Computed values

Formula	Case	Method	Bilayer binding energy [J/m²]
tin zinc telluride SnZnTe2	2D slab, bilayer, parallel stacking, Te over Zn	r²SCAN+D3(BJ)	0.257